cubic Nb₆GaAl (Pm-3, no. 200) by r²SCAN => avg. Bader charge (Nb) 0.17 e, avg. Bader charge (Ga) -0.96 e, avg. Bader charge (Al) -0.08 e
Ba3Si2N2 (P21/m) by r²SCAN+rVV10 => avg. Bader charge (Ba) 1.30 e, avg. Bader charge (Si) 0.11 e, avg. Bader charge (N) -2.07 e
monoclinic HfZrNiP (P2₁/m, no. 11) by r²SCAN => imaginary part of the dielectric constant due to interband transitions at 0.5 eV 63, imaginary part of the dielectric constant due to interband transitions at 0.75 eV 48, imaginary part of the dielectric constant due to interband transitions at 1 eV 27, imaginary part of the dielectric constant due to interband transitions at 1.25 eV 20, imaginary part of the dielectric constant due to interband transitions at 1.5 eV 17, imaginary part of the dielectric constant due to interband transitions at 2 eV 14
Ga3O3N (R-3m) by r²SCAN + SOC => valence-band spin splitting 0.00 meV, VB spin-splitting coefficient α 0.00 eV Å, spin-orbit-induced spin splitting in the conduction band 0.00 meV, spin-splitting parameter α of the conduction band 0.00 eV Å
monoclinic Y₆Ga₂O (P2₁/c, no. 14) by r²SCAN => single-crystal elastic constant C46 -0.6 GPa
YTiRh2 (P4/mmm) by r²SCAN => Vzz(Y) -9.30 ×10²¹ V/m², quadrupole asymmetry parameter for yttrium 0.00, Vzz(Ti) 0.38 ×10²¹ V/m², quadrupole asymmetry parameter for titanium 0.00, absolute value of eQV_zz/h at the titanium nucleus 2.30 MHz, highest nuclear quadrupole resonance frequency of titanium 0.492 MHz
monoclinic PuS₂I₂ (C2/m, no. 12) by r²SCAN+rVV10 => average electron effective mass 41.00 m_e
La2RuZn (Amm2) by r²SCAN => hyperbolic window width 0.00 eV, average interband ε₂ between 800 and 2500 nm 38